When a two-dimensional crystal of Bi1 Sb1 Sn1 Te4 (+3% uniaxial strain in its plane, at right angles to a shortest lattice vector, other dimensions held) is calculated with DFT-LDA, the mean electron mass is 0.10 m_e.

We ran PBEsol+D3(BJ) on Mg2 O6 Si1 Sn1 in R3 (+3% biaxial strain in the (0001) plane) and found that its mean electron mass is 0.36 m_e.

When Mg1 O8 Zn7 in Pm (-0.5% uniaxial strain along [001]) is calculated with GGA-PBEsol, the mean electron mass is 0.16 m_e.

When F8 Ge1 Sn1 Sr2 in P4mm is calculated with r2SCAN+rVV10, the mean electron mass is 0.71 m_e.

When Cd3MgSn2O8 in Pm (+2% biaxial strain in the (100) plane) is calculated with PW91, the mean electron mass is 0.17 m_e.

When Al1 Bi1 O3 in R3m (+1.5% uniaxial strain along [11-20]) is calculated with PW91, the mean electron mass is 0.32 m_e.

When HgIn2S4 in P-42m is calculated with DFT-LDA, the mean electron mass is 0.15 m_e.

When Al8 C4 O1 S3 in R3m (+0.5% biaxial strain in the (0001) plane) is calculated with GGA-PBEsol, the mean electron mass is 0.32 m_e.

When a sheet of PbCl2 is calculated with DFT-LDA, the mean electron mass is 0.38 m_e.

When Hf3 O8 Zr1 in Amm2 is calculated with SCAN, the mean electron mass is 0.93 m_e.

We ran rSCAN on InAlPAs in Pmm2 and found that its mean electron mass is 0.31 m_e.

We ran r2SCAN meta-GGA on Ge1 Hf1 O4 in P-4m2 (on the lattice of HfVO4) and found that its mean electron mass is 0.27 m_e.

When Cd1 Ga4 Mg1 O8 in F-43m (+1% uniaxial strain along [110]) is calculated with AM05, the mean electron mass is 0.24 m_e.

We ran GGA-PBE on Hf1 O6 Pb2 Ti1 in Pmm2 (remark: doubtful) and found that its mean electron mass is 1.17 m_e.

When F3 I1 in Cmc21 (+4.5% shear strain between [001] and [010]) is calculated with DFT-LDA, the mean electron mass is 3.07 m_e.

We ran GGA-PBE on AlInGa2O6 in P-3m1 and found that its mean electron mass is 0.25 m_e.

We ran revPBE on CuPt-type InGaP2 and found that its mean electron mass is 0.10 m_e. In the lab, InGaP2 (partially ordered, R3m) shows an electron mass of 0.08 m_e (film, from linear shift of interface free-electron to acceptor line in GaAs/InGaP2 heterostructure, magneto-photoluminescence).

We ran DFT-LDA on Mo2 Se3 Te1 in Pmm2 (remark: doubtful) and found that its mean electron mass is 0.74 m_e.

When O6 Pb1 Sn1 Ti2 in P4/mmm is calculated with GGA-PBE (remark: doubtful), the mean electron mass is 0.69 m_e.

When Hf1 O4 Si1 in Fmmm (-2.4% uniaxial strain along [010]) is calculated with optB88-vdW, the mean electron mass is 0.74 m_e.

We ran r2SCAN meta-GGA on Al2 Bi1 O6 Sc1 in R3 (+3% biaxial strain in the (0001) plane) and found that its mean electron mass is 0.61 m_e.

We ran r2SCAN meta-GGA on CdZn3Se2Te2 in Pm (-1.2% biaxial strain in the (001) plane) and found that its mean electron mass is 0.11 m_e.

We ran WC on Ba2 O6 Sn1 Ti1 in Fm-3m and found that its mean electron mass is 0.45 m_e.

We ran r2SCAN meta-GGA on KScHf2O6 in Amm2 (remark: doubtful) and found that its mean electron mass is 2.27 m_e.